bare anatase TiO2(101), Cl atom (bonded to Zr) of intact adsorbed ZrCl4, coverage 0.86 per nm² by r2SCAN+rVV10 -> bond length d(Cl-Zr) 2.35 Å, height h above the top non-H atom of the adsorbate-free slab 3.7 Å
the aqueous cleavage of the Zr-O bond of Zr(OH)3-OZr(OH)3 (a cluster model of ZrO2) by H3PO4, no further explicit waters, etchant at 1 mol/L, a path on which the metal first binds the new group by ωB97M-V/SMD//B3LYP-D4 (remark: this method missed its lab check; the metal has fewer neighbors than in many solids, so may react far more easily than its film; the metal may hold too few waters; ωB97M-V's barriers on metals are below measured ones; forms with a further bridge, which can be much lower, were left out) -> gas-phase electronic contribution to the activation free energy at 25 °C 38.5 kJ/mol, solvation contribution to the Gibbs free energy of activation (implicit solvent, 25 °C) 22.6 kJ/mol, ΔZPE term of the free-energy barrier ΔG‡ at 25 °C -4.6 kJ/mol, finite-temperature enthalpy correction to the Gibbs free energy barrier (without ZPVE) at 25 °C -2.5 kJ/mol, entropy correction (-TΔS) to the Gibbs activation energy at 25 °C 4.5 kJ/mol
β-Ga2O3, rhenium incorporated on the gallium sublattice, charge +2, spin 1, on the Ga site with 6 O at a mean 2.00 Å, about C1 symmetry, nucleus: Ga with 4 O at 1.81 to 1.90 Å, 3.42 Å from the atom with the most spin by PBEsol on HSE06 geometries (remark: the isotropic part lacks core polarization) -> isotropic hyperfine parameter a(⁶⁹Ga) 29.3 MHz, axial hyperfine coupling constant b of ⁶⁹Ga (with A∥ = a + 2b) 1.97 MHz
clean Al(111), band of the Al-Cl stretch of Cl bonded to Al (one mode per cell) at the reacting site after the step MoCl5 → MoCl4* + Cl*, lateral cell size 1.1 nm² by rev-vdW-DF2 (remark: the product may have lower forms) -> average interatomic distance in the bonds that stretch 2.177 Å
WF6 on GaN(0001) with 75% of the top-layer Ga atoms bonded to H, non-dissociative adsorption, θ = 0.95 nm⁻² by r2SCAN+rVV10 (remark: the slab has an unscreened polarization field; a bond of the surface opens) -> adsorbate net charge from Bader analysis -0.34 e, adsorption-induced vacuum level shift -0.02 eV
amorphous indium-gallium oxide (3:1 In:Ga), O atom (bonded to 3 In; 3.09 Å from the defect) at an O vacancy holding two H (charge +2; as one H on metal and a hydroxyl; the missing O was bonded to 4 In; nearest metals In at 2.2 Å, In at 2.2 Å, In at 2.2 Å, In at 2.7 Å and In at 3.8 Å) by HSE06 on r2SCAN geometries (remark: such values missed their lab check; a learned potential made the glass) -> ¹⁷O quadrupole coupling C_Q (eQV_zz/h) 4.50 MHz
reaction Ru(acac)2(CO)2* → Ru(acac)(CO)2* + acac* on Al-terminated RuAl(100) precovered with 1.9 CH3CH(CH2)CH3 per nm², 1.61 nm² cell, acac: acetylacetonate by rev-vdW-DF2 -> r(Ru···O) of the scissile bond in the transition structure 2.78 Å, rigid-slab imaginary frequency at the first-order saddle point, given as a positive number 63 1/cm, net QTAIM charge on the adsorbate in the transition state -3.47 e, zero-point vibrational energy correction to the forward reaction barrier -0.05 eV
a-InGaZnO (In:Ga:Zn = 1:1:2), O atom (bonded to 1 Ga and 2 Zn; to 1 Ga and 3 Zn without the defect; 1.65 Å from the defect) at interstitial H (charge +1; as a hydroxyl; nearest metals Zn at 2.4 Å, Zn at 2.6 Å, Zn at 2.8 Å, Ga at 2.9 Å and In at 3.0 Å) by LAK on r2SCAN geometries (remark: such values missed their lab check; a learned potential made the glass; includes a lasting rearrangement of the glass; the sign means little, as η is near 1) -> ¹⁷O quadrupole coupling C_Q (eQV_zz/h) 2.78 MHz
fluorinated (-111)-oriented slab of monoclinic ZrO2 with 18.0 × 10¹⁴ fluorine atoms per cm², ligand transfer F* + B(CH3)3 → CH3* + BF(CH3)2, which hands CH3 to a top Zr atom (originally bonded to 5 F and 3 O), lateral cell area of 1.33 nm² by ωB97M-V//r2SCAN+rVV10 (remark: not checked against measurements; the starting site has a lower form; the surface is metastable, as it has a lower form) -> reactant adsorption energy before reaction (negative means binding) -0.43 eV, reaction energy at infinite separation of both reactants and products 0.68 eV, energy of the adsorbed products relative to the separated reactants, before desorption 0.50 eV, energy of the desorbed gaseous product relative to its adsorbed state 0.19 eV
amorphous indium-gallium oxide (1:2 In:Ga), O atom (neighbours Ga at 1.88 Å (which has 4 O), Ga at 2.01 Å (5 O), In at 2.16 Å (5 O), In at 2.45 Å (5 O); 1.63 Å from the defect) at an O vacancy (charge +2; the missing O was bonded to 2 In and 1 Ga; nearest metals In at 2.1 Å, Ga at 2.2 Å, In at 2.5 Å, In at 2.9 Å and In at 3.1 Å) by LAK ΔSCF on r2SCAN geometries (remark: not checked against measurements; a learned potential made the glass; includes a lasting rearrangement of the glass; without the cell's charged background, about 0.2 eV higher per unit of positive charge) -> O 1s core-level binding energy shift relative to the O average in the defect-free film 0.54 eV
β-Si3N4(0001) carrying 6.0 F nm⁻² and 6.0 NH nm⁻², Al atom (bonded to 2 C and Cl, and to F of the surface) of intact adsorbed AlMe2Cl, adsorbed at a surface density of 0.67 × 10¹⁴ per cm² by HSE06 ΔSCF on r2SCAN+rVV10 geometries (remark: not checked against measurements) -> Al 2p3/2 binding energy shift relative to Al bonded to 2 C and Cl in gas-phase AlMe2Cl -1.40 eV
TiSi in #62, vacancy-mediated migration of aluminum, on the Si site, paired with a V_Si, axes b < c < a by r2SCAN -> QTAIM charge of Al in the ground-state configuration 0.28 e, Al magnetic moment in the lowest-energy configuration 0 Bohr magnetons, defect relaxation volume in the ground state 0.5 Å³, closest Al-Si contact in the lowest-energy structure 2.42 Å, closest Al-Ti contact in the lowest-energy structure 2.62 Å